With PBEsol, we obtain for Sn2Ge2SeTe3 (space group Cm) (-1% uniaxial strain along [001]) (remark: doubtful: the gap is so narrow that the bands may be inverted) an average electron effective mass of 0.32 mₑ.